bare (111)-oriented rhodium surface, surface Rh atom (bonded to 9 Rh, and to C of the adsorbate; 0.1 Å above the adsorbate-free surface's top heavy atom; one of 6 alike) beside the adsorbed product of the step Co(C5H5)(CO)* → Co(C5H5)* + CO* (earlier: CoCp(CO)2 dissociates at its bond to CO), coverage 1.01 per nm² by r²SCAN ΔSCF on r²SCAN+rVV10 geometries (remark: its lab check passed, but had no case like this; may be in another magnetic state; the product may have lower forms) → binding energy of the Rh 3d5/2 photoemission line (zero at the Fermi level, calibrated using one measured line) 306.91 eV, ΔE_B(Rh 3d5/2) relative to the substrate line -0.31 eV, initial-state term of ΔE_B(Rh 3d5/2) relative to the substrate line -0.44 eV, final-state (screening) contribution to the Rh 3d5/2 binding energy shift from the substrate line 0.13 eV